r²SCAN gives B at the (11-21)[1-100] symmetric tilt grain boundary in hcp Ru (substituting on the most open Ru site, one solute atom per 0.84 nm²) (remark: this method missed its lab check) an E_seg relative to an interstitial site in bulk Ru (negative if bound) of -0.05 eV.